Relaxed structures from a DFT study of these cases:
- H2 adsorbed on amorphous Ta2O5 with 4.7 OH per nm², carrying the product of O-H* + Mo(C6H6)2 → O-Mo(C6H6)(C6H6·H)*
- the reaction Mo(C6H6)(C6H6·H)* + H2 → MoH(C6H6)* + C6H6·H2 on amorphous Ta2O5 with 4.7 OH per nm², carrying the product of O-H* + Mo(C6H6)2 → O-Mo(C6H6)(C6H6·H)*
- the reaction Mo(C6H6)(C6H6·H)* + H2 → Mo(C6H6·H)(H2)* + C6H6 (with the co-reactant's H-H bond parted) on amorphous Ta2O5 with 4.7 OH per nm², carrying the product of O-H* + Mo(C6H6)2 → O-Mo(C6H6)(C6H6·H)*
- the reaction Mo(C6H6)(C6H6·H)* + H2 → MoH(C6H6)(C6H6·H)* + H* (with that H on an atom that held the fragment) on amorphous Ta2O5 with 4.7 OH per nm², carrying the product of O-H* + Mo(C6H6)2 → O-Mo(C6H6)(C6H6·H)*

They can include metastable forms and reference structures, such as a clean host or a free molecule. Learned potentials proposed many of the starting structures, and made any amorphous part.

A slab (C12H24MoO66Ta24), relaxed in r2SCAN+rVV10 with the first 49 atoms held:
127
Lattice="11.1278 0 0 -0.443 11.4116 0 0 0 30" pbc="T T F"
H 3.724 9.519 6
H 2.882 7.387 6.176
O 2.842 9.295 6.318
O 2.924 6.495 6.567
H 0.595 9.244 6.573
H 1.854 0.684 7.546
O 0.745 9.534 7.479
H 6.773 5.905 7.679
O 9.882 7.999 7.74
O 7.698 6.181 7.752
O 4.599 10.292 7.785
O 2.536 0.328 8.125
O 4.84 5.154 8.054
Ta 2.679 9.712 8.248
Ta 3.183 6.081 8.387
O 7.596 0.341 8.471
O 9.711 10.951 8.577
H 5.228 4.592 8.747
O 1.61 5.16 8.701
O 10.525 2.332 8.774
O 10.202 5.142 8.752
Ta 9.133 6.652 8.841
O 3.209 7.957 8.753
Ta 5.841 0.005 9.033
O 1.934 2.64 8.963
Ta 10.502 9.309 9.037
O 4.866 1.625 9.154
Ta 9.224 1.087 9.33
Ta 0.372 3.85 9.551
O 7.918 2.576 9.663
O 1.227 9.526 9.707
Ta 3.028 1.444 9.814
O 8.508 8.423 9.819
O 3.427 10.754 9.916
O -0.254 7.551 10.128
O 3.652 5.792 10.381
O 8.093 5.994 10.474
O 5.946 4.169 10.618
O 5.814 10.594 10.649
Ta 7.89 4.029 10.814
O 9.86 3.814 10.904
O 9.649 0.663 11.041
O 5.704 8.032 10.97
O 10.435 9.963 11.014
O 1.763 1.004 11.234
O 3.557 2.826 11.165
O 1.224 3.877 11.188
Ta 7.494 7.897 11.373
O 2.809 8.551 11.393
Ta 0.806 8.442 11.539
Ta 4.334 4.611 11.556
Ta 4.378 9.51 11.611
Ta 0.223 0 12.22
O 1.221 6.781 12.423
O -0.038 2.031 12.545
O 7.693 9.416 12.463
O 3.752 11.189 12.517
O 8.007 3.519 12.587
Ta 1.954 2.708 12.714
O 10.177 8.101 12.672
O 0.986 9.987 12.728
O 5.384 5.464 12.921
Ta 10.044 3.592 12.967
O 2.925 4.581 12.968
O 9.982 5.432 12.974
O 7.681 6.825 12.994
O 4.816 8.989 13.343
O 3.562 2.25 13.671
O 9.681 11.119 13.692
O 1.597 0.866 13.781
O 0.795 3.918 13.84
Ta 1.745 5.836 13.999
Ta 9.637 7.023 14.048
Ta 3.44 0.339 14.083
O 3.14 7.07 14.205
Ta 8.178 10.155 14.156
O 6.664 11.275 14.245
Ta 6.481 5.947 14.369
O 9.42 3.122 14.719
O 0.14 6.709 14.886
O 8.661 8.494 14.965
O 2.873 10.016 14.991
O 8.361 5.682 15.116
Ta 4 8.501 15.139
O 5.699 7.293 15.29
O 6.281 4.404 15.445
O 4.759 0.759 15.483
Ta 8.088 3.776 15.887
O 2.144 5.353 15.898
Ta 6.49 0.361 16.054
O 7.307 2.032 16.186
H 0.48 2.93 16.169
O 5.366 9.687 16.169
O 7.964 10.75 16.173
H 1.369 5.102 16.42
H 6.074 9.097 16.455
H 2.913 6.833 16.652
O 3.286 7.738 16.741
H 8.358 10.305 16.927
H 9.66 1.617 16.99
H 0.384 6.974 17.132
C 0.349 2.735 17.229
O 8.83 4.107 17.484
H 9.058 6.771 17.456
H 10.962 0.667 17.663
C 10.507 1.673 17.67
H 2.192 3.721 17.774
O 6.358 0.166 17.975
C 1.31 3.196 18.122
C -0.022 6.592 18.059
C 9.723 6.562 18.287
H 5.467 10.816 18.35
Mo 10.553 4.428 18.709
C 10.048 2.09 19.04
H 1.901 6.148 18.967
C 0.828 6.144 19.111
H 9.043 1.836 19.362
C 1.073 3.086 19.523
C 9.158 6.077 19.503
H 8.087 5.959 19.584
C 10.963 2.544 19.979
H 1.815 3.432 20.227
C 0.273 5.754 20.36
C 9.997 5.661 20.553
H 10.715 2.603 21.032
H 0.931 5.401 21.144
H 9.587 5.337 21.499

A slab (C6H20MoO66Ta24), relaxed in r2SCAN+rVV10 with the first 49 atoms held:
117
Lattice="11.1278 0 0 -0.443 11.4116 0 0 0 30" pbc="T T F"
H 3.724 9.519 6
H 2.882 7.387 6.176
O 2.842 9.295 6.318
O 2.924 6.495 6.567
H 0.595 9.244 6.573
H 1.854 0.684 7.546
O 0.745 9.534 7.479
H 6.773 5.905 7.679
O 9.882 7.999 7.74
O 7.698 6.181 7.752
O 4.599 10.292 7.785
O 2.536 0.328 8.125
O 4.84 5.154 8.054
Ta 2.679 9.712 8.248
Ta 3.183 6.081 8.387
O 7.596 0.341 8.471
O 9.711 10.951 8.577
H 5.228 4.592 8.747
O 1.61 5.16 8.701
O 10.525 2.332 8.774
O 10.202 5.142 8.752
Ta 9.133 6.652 8.841
O 3.209 7.957 8.753
Ta 5.841 0.005 9.033
O 1.934 2.64 8.963
Ta 10.502 9.309 9.037
O 4.866 1.625 9.154
Ta 9.224 1.087 9.33
Ta 0.372 3.85 9.551
O 7.918 2.576 9.663
O 1.227 9.526 9.707
Ta 3.028 1.444 9.814
O 8.508 8.423 9.819
O 3.427 10.754 9.916
O -0.254 7.551 10.128
O 3.652 5.792 10.381
O 8.093 5.994 10.474
O 5.946 4.169 10.618
O 5.814 10.594 10.649
Ta 7.89 4.029 10.814
O 9.86 3.814 10.904
O 9.649 0.663 11.041
O 5.704 8.032 10.97
O 10.435 9.963 11.014
O 1.763 1.004 11.234
O 3.557 2.826 11.165
O 1.224 3.877 11.188
Ta 7.494 7.897 11.373
O 2.809 8.551 11.393
Ta 4.334 4.616 11.545
Ta 0.811 8.411 11.553
Ta 4.377 9.518 11.606
Ta -0.211 11.404 12.216
O 1.234 6.694 12.311
O 7.71 9.455 12.383
O 3.744 11.203 12.507
O -0.049 2.038 12.553
O 8.001 3.528 12.588
Ta 1.948 2.703 12.705
O 1.012 9.996 12.709
O 10.284 8.098 12.814
O 5.383 5.572 12.853
Ta 10.045 3.61 12.987
O 2.957 4.556 12.956
O 7.732 6.852 13.024
O 9.914 5.449 13.127
O 4.853 9.03 13.338
O 3.55 2.255 13.711
O 9.683 11.144 13.68
O 1.594 0.868 13.767
O 0.791 3.934 13.802
Ta 1.764 5.839 13.959
Ta 3.428 0.341 14.075
O 3.063 7.21 14.074
Ta 8.129 10.233 14.084
Ta 9.677 7.06 14.206
O 6.616 11.351 14.227
Ta 6.495 5.981 14.296
O 9.384 3.141 14.741
O 8.514 8.56 14.832
O 0.291 6.699 14.868
O 2.84 10.039 15.012
O 6.272 4.265 15.136
Ta 3.949 8.512 15.095
O 5.595 7.199 15.25
O 8.323 5.748 15.296
O 4.748 0.729 15.506
O 2.447 5.217 15.728
Ta 7.928 3.644 15.828
H 3.068 4.486 15.802
Ta 6.45 0.262 16.088
O 5.406 9.625 16.107
O 7.954 10.745 16.137
O 7.285 1.957 16.311
H 9.669 7.338 16.271
H 6.082 9.006 16.417
H 3.036 6.77 16.653
O 3.287 7.716 16.693
H 8.287 10.146 16.811
H 0.788 6.786 17.153
H 7.849 7.398 17.275
Mo 9.039 6.237 17.414
O 8.37 4.343 17.465
H 10.637 8.863 17.528
C 0.032 6.783 17.925
O 6.287 0.034 17.989
C 10.428 7.988 18.131
H 5.406 10.713 18.426
H 0.533 4.872 18.737
C 9.288 7.967 18.947
H 8.655 8.839 19.04
C 0.117 5.822 19.078
C 9.787 5.641 19.427
C 8.918 6.743 19.583
H 9.434 4.677 19.773
H 0.747 6.175 19.908
H 7.981 6.677 20.117

A slab (C12H26MoO66Ta24), relaxed in r2SCAN+rVV10 with the first 49 atoms held:
129
Lattice="11.1278 0 0 -0.443 11.4116 0 0 0 30" pbc="T T F"
H 3.724 9.519 6
H 2.882 7.387 6.176
O 2.842 9.295 6.318
O 2.924 6.495 6.567
H 0.595 9.244 6.573
H 1.854 0.684 7.546
O 0.745 9.534 7.479
H 6.773 5.905 7.679
O 9.882 7.999 7.74
O 7.698 6.181 7.752
O 4.599 10.292 7.785
O 2.536 0.328 8.125
O 4.84 5.154 8.054
Ta 2.679 9.712 8.248
Ta 3.183 6.081 8.387
O 7.596 0.341 8.471
O 9.711 10.951 8.577
H 5.228 4.592 8.747
O 1.61 5.16 8.701
O 10.525 2.332 8.774
O 10.202 5.142 8.752
Ta 9.133 6.652 8.841
O 3.209 7.957 8.753
Ta 5.841 0.005 9.033
O 1.934 2.64 8.963
Ta 10.502 9.309 9.037
O 4.866 1.625 9.154
Ta 9.224 1.087 9.33
Ta 0.372 3.85 9.551
O 7.918 2.576 9.663
O 1.227 9.526 9.707
Ta 3.028 1.444 9.814
O 8.508 8.423 9.819
O 3.427 10.754 9.916
O -0.254 7.551 10.128
O 3.652 5.792 10.381
O 8.093 5.994 10.474
O 5.946 4.169 10.618
O 5.814 10.594 10.649
Ta 7.89 4.029 10.814
O 9.86 3.814 10.904
O 9.649 0.663 11.041
O 5.704 8.032 10.97
O 10.435 9.963 11.014
O 1.763 1.004 11.234
O 3.557 2.826 11.165
O 1.224 3.877 11.188
Ta 7.494 7.897 11.373
O 2.809 8.551 11.393
Ta 0.806 8.442 11.539
Ta 4.334 4.611 11.557
Ta 4.378 9.51 11.611
Ta 0.223 0 12.22
O 1.221 6.781 12.423
O -0.038 2.031 12.545
O 7.693 9.417 12.463
O 3.751 11.189 12.516
O 8.007 3.519 12.586
Ta 1.954 2.708 12.714
O 10.175 8.101 12.67
O 0.985 9.987 12.728
O 5.385 5.461 12.923
Ta 10.044 3.592 12.966
O 2.925 4.581 12.968
O 9.982 5.432 12.975
O 7.68 6.825 12.994
O 4.816 8.99 13.342
O 3.561 2.251 13.672
O 9.681 11.119 13.692
O 1.596 0.866 13.781
O 0.795 3.918 13.841
Ta 1.746 5.837 13.999
Ta 9.636 7.023 14.047
Ta 3.438 0.339 14.082
O 3.14 7.071 14.205
Ta 8.179 10.156 14.155
O 6.665 11.277 14.243
Ta 6.481 5.947 14.371
O 9.419 3.119 14.716
O 0.141 6.712 14.882
O 8.662 8.495 14.965
O 2.874 10.018 14.991
O 8.362 5.682 15.117
Ta 4.001 8.502 15.14
O 5.7 7.295 15.29
O 4.76 0.761 15.481
O 6.283 4.407 15.451
Ta 8.093 3.776 15.888
O 2.144 5.356 15.9
Ta 6.49 0.362 16.05
O 7.307 2.033 16.187
H 0.511 2.914 16.169
O 5.365 9.689 16.17
O 7.962 10.748 16.173
H 1.375 5.095 16.424
H 6.073 9.1 16.458
H 2.904 6.837 16.647
O 3.285 7.74 16.739
H 9.667 1.614 16.944
H 8.355 10.302 16.926
H 0.159 6.951 17.1
C 0.366 2.704 17.225
O 8.86 4.099 17.474
H 10.951 0.638 17.612
C 10.507 1.648 17.636
H 8.882 6.706 17.67
H 2.2 3.679 17.807
O 6.354 0.174 17.975
C 1.312 3.151 18.136
C -0.147 6.564 18.063
C 9.627 6.505 18.433
H 5.459 10.827 18.351
Mo 10.556 4.394 18.73
H 1.874 6.194 18.778
C 10.034 2.037 19.009
H 6.335 2.553 19.028
C 0.821 6.134 19.02
H 9.026 1.778 19.314
H 6.487 3.246 19.253
C 1.055 3.022 19.533
C 9.193 5.966 19.675
H 8.138 5.839 19.875
C 10.938 2.473 19.965
H 1.794 3.342 20.252
C 0.401 5.739 20.317
C 10.156 5.563 20.628
H 10.678 2.513 21.016
H 1.144 5.407 21.031
H 9.853 5.199 21.601

A slab (C12H26MoO66Ta24), relaxed in r2SCAN+rVV10 with the first 49 atoms held:
129
Lattice="11.1278 0 0 -0.443 11.4116 0 0 0 30" pbc="T T F"
H 3.724 9.519 6
H 2.882 7.387 6.176
O 2.842 9.295 6.318
O 2.924 6.495 6.567
H 0.595 9.244 6.573
H 1.854 0.684 7.546
O 0.745 9.534 7.479
H 6.773 5.905 7.679
O 9.882 7.999 7.74
O 7.698 6.181 7.752
O 4.599 10.292 7.785
O 2.536 0.328 8.125
O 4.84 5.154 8.054
Ta 2.679 9.712 8.248
Ta 3.183 6.081 8.387
O 7.596 0.341 8.471
O 9.711 10.951 8.577
H 5.228 4.592 8.747
O 1.61 5.16 8.701
O 10.525 2.332 8.774
O 10.202 5.142 8.752
Ta 9.133 6.652 8.841
O 3.209 7.957 8.753
Ta 5.841 0.005 9.033
O 1.934 2.64 8.963
Ta 10.502 9.309 9.037
O 4.866 1.625 9.154
Ta 9.224 1.087 9.33
Ta 0.372 3.85 9.551
O 7.918 2.576 9.663
O 1.227 9.526 9.707
Ta 3.028 1.444 9.814
O 8.508 8.423 9.819
O 3.427 10.754 9.916
O -0.254 7.551 10.128
O 3.652 5.792 10.381
O 8.093 5.994 10.474
O 5.946 4.169 10.618
O 5.814 10.594 10.649
Ta 7.89 4.029 10.814
O 9.86 3.814 10.904
O 9.649 0.663 11.041
O 5.704 8.032 10.97
O 10.435 9.963 11.014
O 1.763 1.004 11.234
O 3.557 2.826 11.165
O 1.224 3.877 11.188
Ta 7.494 7.897 11.373
O 2.809 8.551 11.393
Ta 0.805 8.442 11.541
Ta 4.332 4.609 11.556
Ta 4.377 9.516 11.608
Ta 0.219 0 12.221
O 1.227 6.784 12.43
O -0.043 2.031 12.541
O 7.693 9.407 12.471
O 3.751 11.19 12.51
O 8.003 3.52 12.588
Ta 1.95 2.708 12.714
O 10.183 8.096 12.674
O 0.986 9.99 12.724
O 5.385 5.457 12.921
Ta 10.041 3.587 12.969
O 2.923 4.586 12.97
O 9.987 5.427 12.967
O 7.688 6.817 12.992
O 4.838 9.01 13.348
O 3.551 2.249 13.662
O 9.674 11.112 13.69
O 1.584 0.867 13.781
O 0.791 3.916 13.845
Ta 1.746 5.835 14.005
Ta 9.637 7.013 14.044
Ta 3.425 0.329 14.078
O 3.13 7.085 14.222
Ta 8.183 10.141 14.17
O 6.645 11.251 14.239
Ta 6.489 5.939 14.365
O 9.41 3.098 14.715
O 0.137 6.695 14.887
O 8.679 8.485 14.968
O 2.863 10.002 14.95
O 8.368 5.66 15.115
Ta 4.026 8.504 15.126
O 5.71 7.296 15.26
O 4.74 0.771 15.466
O 6.279 4.399 15.452
Ta 8.078 3.753 15.883
O 2.15 5.364 15.907
Ta 6.468 0.33 16.028
O 7.277 2.016 16.189
H 0.447 2.899 16.158
O 5.292 9.741 16.244
O 7.978 10.752 16.16
H 1.371 5.125 16.426
H 2.969 6.858 16.678
O 3.351 7.759 16.759
H 8.26 10.205 16.898
H 9.65 1.58 17.021
H 0.208 6.961 17.1
H 5.503 9.384 17.113
C 0.339 2.705 17.221
O 8.82 4.062 17.489
H 8.91 6.705 17.571
H 10.972 0.634 17.658
C 10.514 1.638 17.682
H 2.178 3.718 17.72
O 6.424 0.089 17.973
C -0.135 6.571 18.048
C 1.309 3.185 18.09
C 9.626 6.506 18.36
H 6.781 0.812 18.495
Mo 10.543 4.395 18.718
H 1.853 6.194 18.844
C 0.79 6.146 19.046
C 10.086 2.048 19.064
H 7.038 3.197 19.121
H 9.105 1.762 19.427
H 6.44 2.958 19.498
C 1.103 3.081 19.496
C 9.146 5.989 19.597
H 8.084 5.856 19.751
C 11.016 2.518 19.981
H 1.857 3.436 20.183
C 0.321 5.751 20.326
C 10.063 5.596 20.593
H 10.793 2.568 21.041
H 1.034 5.424 21.072
H 9.721 5.257 21.561

A slab (C12H26MoO66Ta24), relaxed in r2SCAN+rVV10 with the first 49 atoms held:
129
Lattice="11.1278 0 0 -0.443 11.4116 0 0 0 30" pbc="T T F"
H 3.724 9.519 6
H 2.882 7.387 6.176
O 2.842 9.295 6.318
O 2.924 6.495 6.567
H 0.595 9.244 6.573
H 1.854 0.684 7.546
O 0.745 9.534 7.479
H 6.773 5.905 7.679
O 9.882 7.999 7.74
O 7.698 6.181 7.752
O 4.599 10.292 7.785
O 2.536 0.328 8.125
O 4.84 5.154 8.054
Ta 2.679 9.712 8.248
Ta 3.183 6.081 8.387
O 7.596 0.341 8.471
O 9.711 10.951 8.577
H 5.228 4.592 8.747
O 1.61 5.16 8.701
O 10.525 2.332 8.774
O 10.202 5.142 8.752
Ta 9.133 6.652 8.841
O 3.209 7.957 8.753
Ta 5.841 0.005 9.033
O 1.934 2.64 8.963
Ta 10.502 9.309 9.037
O 4.866 1.625 9.154
Ta 9.224 1.087 9.33
Ta 0.372 3.85 9.551
O 7.918 2.576 9.663
O 1.227 9.526 9.707
Ta 3.028 1.444 9.814
O 8.508 8.423 9.819
O 3.427 10.754 9.916
O -0.254 7.551 10.128
O 3.652 5.792 10.381
O 8.093 5.994 10.474
O 5.946 4.169 10.618
O 5.814 10.594 10.649
Ta 7.89 4.029 10.814
O 9.86 3.814 10.904
O 9.649 0.663 11.041
O 5.704 8.032 10.97
O 10.435 9.963 11.014
O 1.763 1.004 11.234
O 3.557 2.826 11.165
O 1.224 3.877 11.188
Ta 7.494 7.897 11.373
O 2.809 8.551 11.393
Ta 0.809 8.424 11.547
Ta 4.328 4.61 11.555
Ta 4.375 9.515 11.612
Ta -0.206 11.402 12.216
O 1.218 6.762 12.406
O 7.705 9.412 12.462
O 3.756 11.202 12.525
O -0.043 2.03 12.558
O 8.014 3.515 12.585
Ta 1.952 2.712 12.713
O 10.197 8.103 12.709
O 0.991 9.979 12.728
O 2.918 4.594 12.948
O 5.383 5.465 12.92
Ta 10.051 3.604 12.957
O 9.973 5.44 12.984
O 7.687 6.827 13.002
O 4.821 9.002 13.343
O 3.561 2.281 13.69
O 9.699 11.115 13.692
O 1.62 0.865 13.754
O 0.792 3.917 13.842
Ta 1.754 5.837 14.02
Ta 3.463 0.367 14.094
Ta 9.658 7.022 14.084
O 3.083 7.152 14.201
Ta 8.199 10.154 14.156
O 6.694 11.285 14.244
Ta 6.491 5.95 14.351
O 9.394 3.171 14.733
O 0.156 6.673 14.918
O 8.661 8.492 14.971
O 2.896 10.062 15.025
O 8.357 5.687 15.139
Ta 4.003 8.528 15.143
O 5.681 7.274 15.268
O 6.306 4.359 15.404
O 4.821 0.795 15.466
H 10.961 1.747 15.748
O 2.333 5.279 15.813
Ta 8.08 3.792 15.898
H 2.228 2.353 15.979
Ta 6.532 0.365 16.056
O 5.411 9.695 16.149
H 0.433 0.164 16.224
O 7.366 2.043 16.217
O 8.004 10.767 16.17
H 1.845 4.637 16.356
C 0.355 1.217 16.54
H 6.109 9.1 16.451
H 2.97 6.841 16.67
O 3.332 7.748 16.75
C 1.701 1.856 16.788
H 8.432 10.355 16.924
H 0.286 3.809 17.265
O 8.755 4.163 17.599
H 9.683 3.903 17.834
C 10.768 1.389 17.858
C 2.437 1.476 17.918
H 9.684 1.458 17.88
O 6.339 0.175 17.968
H 3.509 1.63 17.981
H 0.913 6.13 18.03
H 3.244 5.287 18.356
H 5.488 10.813 18.363
Mo 1.039 3.128 18.661
C 1.123 5.441 18.839
C 0.301 0.992 19.028
C 2.432 4.92 18.966
C 1.724 0.992 19.052
H 10.175 5.347 19.46
C 0.046 4.969 19.632
H 10.888 0.796 19.947
H 2.256 0.707 19.95
C 2.661 3.976 20.003
H 3.653 3.565 20.141
C 0.266 3.984 20.625
C 1.604 3.56 20.845
H 10.591 3.659 21.273
H 1.795 2.79 21.584
